DFT results

We ran r2SCAN on a neutral Pt monovacancy in PtPdCu6 (#123) (32-atom cell) and found that its near-Fermi-level density of states (DOS, window half-width ≈ 0.4 eV) is 0.353 states/eV per atom.

When Co3ZnGa2 (P4/mmm) is calculated with SOGGA, the near-Fermi-level density of states (DOS, window half-width ≈ 0.4 eV) is 0.617 states/eV per atom.

We ran WC on MnFe3Si4 (#146) and found that its near-Fermi-level density of states (DOS, window half-width ≈ 0.4 eV) is 0.848 states/eV per atom, its spin polarisation near the Fermi level is -8.81 % and its largest local spin magnetic moment μ_spin is 0.496 μB.

When a neutral Pd monovacancy (site 3 of 5) in ZrPd14Au (#123) (32-atom cell) is calculated with r2SCAN, the near-Fermi-level density of states (DOS, window half-width ≈ 0.4 eV) is 1.169 states/eV per atom.

When a neutral Ni vacancy (site 1 of 3) in PtNi5Al6 (Pmmm) (24-atom cell) is calculated with LDA, the near-Fermi-level density of states (DOS, window half-width ≈ 0.4 eV) is 0.409 states/eV per atom.

When W substituting for Mo (next to 3 Co, 6 Mo and 3 Ru) in MoRu5Co (P3m1) (25% W) is calculated with PBEsol, the near-Fermi-level density of states (DOS, window half-width ≈ 0.4 eV) is 0.966 states/eV per atom, the spin polarisation near the Fermi level is -2.02 %, the net μ_spin per cell is 2.743 μB and the largest local spin magnetic moment μ_spin is 1.190 μB.

We ran HSE06 on a neutral C interstitial defect in VCuGa2 (#123) (32-atom cell) and found that its near-Fermi-level density of states (DOS, window half-width ≈ 0.4 eV) is 0.220 states/eV per atom.

We ran HSE06 on a neutral N interstitial in Ta2Al (I41/amd) (24-atom cell) and found that its near-Fermi-level density of states (DOS, window half-width ≈ 0.4 eV) is 0.362 states/eV per atom.

We ran HISS on ScRh6As4 (P-6m2) and found that its near-Fermi-level density of states (DOS, window half-width ≈ 0.4 eV) is 0.387 states/eV per atom.

When a neutral Ag monovacancy in Pd5Ag2Te (#107) (32-atom cell) is calculated with PBEsol, the near-Fermi-level density of states (DOS, window half-width ≈ 0.4 eV) is 0.497 states/eV per atom.

We ran optPBE-vdW on an As-on-Se substitution (site 2 of 2) in TaW4S8Se2 (#1) (1 in 4) (remark: doubtful: the average over energy may be far from the value at the Fermi level itself, and can even change the other way) and found that its near-Fermi-level density of states (DOS, window half-width ≈ 0.4 eV) is 0.325 states/eV per atom.

We ran LDA on a C-on-S substitution in 1T-vanadium disulfide (1 in 18) and found that its near-Fermi-level density of states (DOS, window half-width ≈ 0.4 eV) is 0.651 states/eV per atom, its net μ_spin per cell is 0.000 μB and its largest local spin magnetic moment μ_spin is 0.000 μB.

We ran BEEF-vdW on PtAg3 (#221) and found that its near-Fermi-level density of states (DOS, window half-width ≈ 0.4 eV) is 0.312 states/eV per atom.

We ran r2SCAN on a Na-on-W substitution in tungsten digermanide (#139) (1 in 9) and found that its near-Fermi-level density of states (DOS, window half-width ≈ 0.4 eV) is 0.215 states/eV per atom.

When a neutral Au-on-Sc antisite defect (14-fold site) in Sc3CoAu2 (#123) (24-atom cell) is calculated with HISS, the near-Fermi-level density of states (DOS, window half-width ≈ 0.4 eV) is 0.371 states/eV per atom, the spin polarisation near the Fermi level is 16.71 %, the net μ_spin per cell is 1.542 μB and the largest local spin magnetic moment μ_spin is 1.682 μB.

We ran LDA on a neutral Ga-on-As antisite defect in Ba2GaAsP (#59) (30-atom cell) and found that its near-Fermi-level density of states (DOS, window half-width ≈ 0.4 eV) is 0.372 states/eV per atom.

When Rh4LiSn7 (#74) (far pair) is calculated with r2SCAN, the near-Fermi-level density of states (DOS, window half-width ≈ 0.4 eV) is 0.394 states/eV per atom.

When Na substituting for Cr in Cr3Si (Pm-3n) (1 in 24) is calculated with r2SCAN-L (remark: doubtful), the near-Fermi-level density of states (DOS, window half-width ≈ 0.4 eV) is 0.715 states/eV per atom, the spin polarisation near the Fermi level is 1.07 %, the net μ_spin per cell is 1.227 μB and the largest local spin magnetic moment μ_spin is 1.161 μB.

We ran HISS on TiV14W12 (I4/mmm) and found that its near-Fermi-level density of states (DOS, window half-width ≈ 0.4 eV) is 0.838 states/eV per atom.

When In substituting for Si in Rh5Ge2Si (Pbam) (1 in 4) is calculated with r2SCAN, the near-Fermi-level density of states (DOS, window half-width ≈ 0.4 eV) is 0.512 states/eV per atom.

We ran N12 on a Ta-on-Ti substitution in Ti2GaN (#194) (1 in 16) and found that its near-Fermi-level density of states (DOS, window half-width ≈ 0.4 eV) is 0.455 states/eV per atom.

We ran r2SCAN on HfPd2Te6 (#164) and found that its near-Fermi-level density of states (DOS, window half-width ≈ 0.4 eV) is 0.468 states/eV per atom.

We ran PBEsol on a Sc-on-Ni substitution in nickel aluminate (#141) (1 in 4) and found that its near-Fermi-level density of states (DOS, window half-width ≈ 0.4 eV) is 0.311 states/eV per atom, its spin polarisation near the Fermi level is -99.71 %, its net μ_spin per cell is 5 μB and its largest local spin magnetic moment μ_spin is 1.398 μB.

When La2ZnSi (#11) is calculated with r2SCAN, the near-Fermi-level density of states (DOS, window half-width ≈ 0.4 eV) is 0.864 states/eV per atom.